Simulation summary

| crystal | space group | system | theory | remark | surface energy [J/m²] | experiment |
|---|---|---|---|---|---|---|
| tin sesquiselenide | R3̄c | (0001) face, 9.7 Å film | TM | doubtful: the cell isn't fully relaxed | 0.20 | - |
| BaPtGa₃ | I4mm | (100) face, 11.2 Å film | DFT-PBEsol | - | 0.93 | - |
| Rh₃Zn₂Sb | P3̄m1 | (112̄0) face, 8.7 Å film | SCAN+rVV10 | doubtful: it includes the strain energy of another functional's geometry | 1.54 | - |
| CdZn₂O₃ | I4/mmm | (110) face, 9.0 Å film | DFT-r2SCAN | - | 0.59 | - |
| Nb3Ru4Al | P4/mmm | (110) surface, 6.5 Å film | HISS | doubtful: it includes the strain energy of another functional's geometry | 2.57 | - |
| ilmenite magnesium titanate | - | (101̄1) face, 4.2 Å film | r2SCAN+D3(BJ) | - | 1.48 | - |
| LaCo₂Ga₅ | Immm | (010) face, 13.7 Å film | BEEF-vdW | doubtful: it includes the strain energy of another functional's geometry | 1.20 | - |
| LiScSi₂O₆ pyroxene | C2/c | (001) face, 7.5 Å film | MS-PBEl | doubtful: it includes the strain energy of another functional's geometry | 1.30 | - |
| LaGa3Al | I4mm | (100) surface, 6.7 Å film | DFT-r2SCAN | - | 0.73 | - |
| HoNiBi | F4̄3m | (110) face, 4.5 Å film | PBEsol+SOC | - | 1.05 | - |
| AuIn3 | Pmmn | (100) surface, 10.4 Å film | DFT-r2SCAN | - | 0.58 | - |
| Pd5Se2 | C2/c | (001) surface, 10.9 Å film | DFT-HSE06 | doubtful: it includes the strain energy of another functional's geometry | 0.71 | - |
| Cs4Cl3Br | I4/mmm | (100) surface, 7.0 Å film | DFT-r2SCAN | - | 0.10 | - |
| iron monoaluminide | Imma | (001) face, 12.3 Å film | DFT-PBEsol | - | 1.91 | - |
| TaAu5 | P4/mmm | (110) surface, 6.2 Å film | DFT-HSE06 | doubtful: it includes the strain energy of another functional's geometry | 1.33 | - |
| full-Heusler Ba₂AuSb | - | (110) face, 5.7 Å film | r2SCAN+D3(BJ) | - | 0.59 | - |
| Zr₆SnBi₂ | P6̄2m | (101̄0) face, 13.3 Å film | DFT-HSE06 | doubtful: it includes the strain energy of another functional's geometry | 1.44 | - |
| YSc₂N₃ | Cmcm | (100) face, 17.1 Å film | DFT-PBEsol | - | 1.61 | - |
| Hf3ZrC2N2 | C2/m | (010) surface, 8.1 Å film | DFT-r2SCAN | - | 3.33 | - |
| PtCu | I41/amd | (001) surface, 15.2 Å film | MEAM (force field) | - | 2.01 | - |
| Li2SnF6 | P42/mnm | (001) surface, 13.8 Å film | DFT-r2SCAN | - | 0.32 | - |
| YAgS₂ | P4̄2₁m | (001) face, 8.2 Å film | HISS | doubtful: it includes the strain energy of another functional's geometry | 0.61 | - |
| SrNiGe₃ | I4mm | (100) face, 6.5 Å film | DFT-r2SCAN | - | 0.84 | - |
| calcium iridate | Cmcm | (110) face, 6.0 Å film | GAM | doubtful: it includes the strain energy of another functional's geometry | 1.08 | - |
| CoCu₃ | P6̄m2 | (112̄0) face, 3.7 Å film | DFT-r2SCAN | - | 1.95 | - |
| IrNiSi | P4/nmm | (100) face, 12.2 Å film | TM | - | 2.63 | - |
| BeCd2SeTe2 | I-4m2 | (100) surface, 10.6 Å film | DFT-HSE06 | - | 0.28 | - |
| In₃Al₂NP₄ | Cm | (010) face, 5.9 Å film | DFT-PBEsol | - | 0.88 | - |
| CsRbO2Cl | Cm | (010) surface, 7.3 Å film | r2SCAN+D3(BJ) | doubtful: the cells may differ in a second way, such as a distortion that only some of them made, so their differences needn't come from the stated change | 0.23 | - |
| zinc selenide | R3m | (112̄0) face, 6.0 Å film | PET-OMat-S+D3(BJ) (machine-learned potential) | - | 0.53 | ZnSe (F-43m): surface energy 0.6 J/m² ((110) face, fracture energy, fracture experiments) |
| Sc₃Ta₂NbC₆ | C2/m | (010) face, 4.8 Å film | r2SCAN+SOC | doubtful: it includes the strain energy of another functional's geometry | 3.57 | - |
| IrRh2Pt | P4/mmm | (110) surface, 9.6 Å film | PET-OMAD-S (machine-learned potential) | - | 2.65 | - |